tetragonal tin sulfide (SnS2) (I-42d)
functional: PBE+D3
formation energy: -0.35 eV per atom
observed: SnS2 (P-3m1): formation enthalpy = -167 kJ/mol (298 K)

cubic AlB3N4 (P-43m), ε_[111] = +4.5%, uniaxial
functional: GFN1-xTB (tight binding)
energy relative to the unstrained cell: 21.35 meV/atom
uniaxial stress, positive in tension: 20.19 GPa

tetragonal lanthanum titanium gallium oxide (La2TiGaO6) (P4/mmm)
functional: MACE-MPA-0 (machine-learned potential)
formation energy: -3.07 eV per atom

monoclinic ordered MoSe0.75Te1.25 (Pm)
functional: rVV10
lattice constant a: 6.262 Å
lattice constant b: 3.466 Å
lattice constant c: 13.72 Å
density: 7.025 g/cm³
mean distance to the nearest neighbour: 2.698 Å
β of the conventional cell: 91.94 °

trigonal HfSSe (P3m1)
functional: GW (G0W0@PBE)
calculated band gap: 1.29 eV

Ge3SnZr2O9 (Cmmm), at 12 GPa
functional: DFT-r2SCAN
lattice constant a: 5.766 Å
lattice constant b: 17.00 Å
lattice constant c: 3.896 Å
density: 5.765 g/cm³
mean distance to the nearest neighbour: 2.044 Å

Co3S4 (Fd-3m), +2% biaxial strain in the (001) plane
functional: DFT-PBE
density: 4.968 g/cm³
mean distance to the nearest neighbour: 2.178 Å
shortest distance from S to its first shell of neighbours: 2.147 Å
longest distance from S to its first shell of neighbours: 2.276 Å
strain normal to the (001) plane: -2.156 %
observed: unstrained Co3S4 (linnaeite, Fd-3m): density = 4.8 g/cm³

orthorhombic lithium copper zirconium sulfide (LiCuZrS3) (Cmcm), +0.75% (001) biaxial strain
functional: PET-MAD-S 1.6+D3(BJ) (machine-learned potential)
energy relative to the unstrained cell: 0.846 meV/atom
mean in-plane stress, positive in tension: 1.002 GPa

WMoS4 (P-6m2), +1.5% biaxial strain in the (0001) plane
functional: PBE+D3(BJ)
energy relative to the unstrained cell: 6.652 meV/atom
mean in-plane stress, positive in tension: 4.169 GPa

NbAl12 (Im-3)
functional: MACE-MPA-0 (machine-learned potential)
remark: without LO-TO splitting
highest zone-center phonon frequency: 308 cm⁻¹

orthorhombic GeO6Pb2 (C222)
functional: PBE+U
remark: doubtful
hole mass (harmonic mean over directions): 7.733 m_e

cubic Co2BeGa intermetallic (Fm-3m)
functional: DFT (LDA)
volume: 9.9 Å³ per atom

KNaCl2 (P-3m1), +1.5% biaxial strain in the (0001) plane, other dimensions held
functional: GW (G0W0@PBE)
calculated band gap: 7.75 eV

hexagonal ordered Mg0.5Zn0.5O (P-6m2), (10-10) plane strained biaxially by -2.25%, remaining dimensions unchanged
functional: DFT-PBEsol
calculated band gap: 1.25 eV
observed: Mg0.5Zn0.5O (alloy): band gap = 4.5 eV (film, metastable solid solution)

Cs3Rb2Cl5 (P4/mmm)
functional: DFT-PBEsol
mean electron effective mass: 0.36 electron masses

Nb3W3C5 (Cm), -0.8% biaxial strain in the (001) plane
functional: DFT-r2SCAN
volume: 11.6 Å³ per atom

WC-type NbN (P-6m2)
functional: DFT-PBEsol
density of states within about 0.2 eV of the Fermi level: 0.117 states/eV per atom

tetragonal hafnium platinum nickel germanide (Hf2PtNiGe2) (P-4m2)
functional: GW (G0W0@PBE)
calculated smallest direct gap: 1.085 eV

hexagonal magnesium zinc oxide (Mg5ZnO6) (P-6m2)
functional: HSE06@PBE
calculated band gap: 4.46 eV

monoclinic ordered In0.5Al0.5N (Cm), +1.6% (001) biaxial strain
functional: revTPSS
hole mass (harmonic mean over directions): 0.428 m_e

GeSe, sheet
functional: DFT-PBE
lattice constant a: 3.979 Å
lattice constant b: 4.248 Å
mean distance to the nearest neighbour: 2.539 Å
height between the outermost atoms: 2.614 Å

tetragonal sodium bismuth sulfide (NaBiS2) (P4/mmm)
functional: SevenNet-l3i5 (machine-learned potential)
formation energy: -0.65 eV per atom

monoclinic platinum rhenium selenide (PtReSe4) (P2/m)
functional: optB88-vdW
formation energy: -0.10 eV per atom

2H-Au, +1.8% shear, axes [1-100] and [0001]
functional: DFT-PBE
remark: without LO-TO splitting
highest zone-center phonon frequency: 130 cm⁻¹